First-principles data

Task: estimate the r²SCAN molecular dynamics result for one impact of a neutral 25 eV Ar atom on (100)-oriented silicon with 13.5 × 10¹⁴ fluorine atoms/cm² added to its bare p(2×2) asymmetric-dimer surface (incident along the normal, aimed at a point 0.1 Å from the highest atom, which is F, on a line that passes 0.10 Å from F 1.0 Å above the top and 1.01 Å from Si 0.2 Å below the top, slab at 0 K, depths below the host's highest atom, negative above it) (remark: one trajectory, not a mean).
Answer: kinetic energy of the slab (at 97.8 fs) 9.79 eV, kinetic energy of the slab (at 176.2 fs) 5.79 eV, kinetic energy of the slab (at 251.2 fs) 5.73 eV, kinetic energy of the slab (at 281.2 fs) 6.48 eV, kinetic energy of the slab (at 341.2 fs) 3.65 eV and kinetic energy of the slab (at 383.2 fs) 3.63 eV

Task: estimate the r²SCAN molecular dynamics result for one impact of a neutral 25 eV Ar atom on α-quartz SiO₂(0001) with 9.7 geminal silanols per nm² after 6.3 OH per nm² were exchanged for Cl (perpendicular impact on a slab at 0 K, lateral offsets of 1.52 Å from Cl lying 0.7 Å above the uppermost host atom and 1.33 Å from O lying 2.2 Å below it, depth positive below that atom) (remark: one trajectory, not a mean).
Answer: kinetic energy of the slab (at 1.2 fs) 0.00 eV, kinetic energy of the slab (at 7.1 fs) 0.00 eV, kinetic energy of the slab (at 13 fs) 0.01 eV, kinetic energy of the slab (at 19 fs) 0.15 eV, kinetic energy of the slab (at 25.2 fs) 1.42 eV and kinetic energy of the slab (at 32.1 fs) 3.66 eV